GGA-PBEsol predicts that Fe4Co4Si3Ge (Pm, #6) has a magnetic moment of 0.70 μB per atom.